RPBE run on Si vacancy on the Si-terminated (112) surface of C11b MoSi2, surface atoms repositioned to the most stable arrangement identified in the cell of the ideal termination (remark: the same calculation in r2SCAN missed its lab check on pure metals' adatoms; may depend on the cell's size; this form of the face wouldn't be stable in equilibrium; may not be converged with the cell's size) finished: activation energy for diffusion along [11-1] (formation + migration), stoichiometric crystal at 300 °C = 1.72 eV, ΔE_f + ΔE_m for diffusive transport perpendicular to [11-1], stoichiometric crystal at 300 °C = 0.99 eV